| Crystal | Symmetry | System | Method | Result |
|---|---|---|---|---|
| Sr2MgWO6 (strontium magnesium tungstate) | Fm-3m, #225 | - | PET-MAD-S 1.6 (machine-learned potential) | G_Hill 92.97 GPa; Hill Young's modulus EH 228.2 GPa; elastic stiffness constant C11 259.7 GPa; elastic stiffness constant C12 79.25 GPa; elastic stiffness constant C44 94.86 GPa |
| (0001)-oriented Al3Ni2 surface | R-3m, #166 | 9.9 Å film | AM05 | N(E) within ~0.2 eV of EF 0.467 states/eV per atom |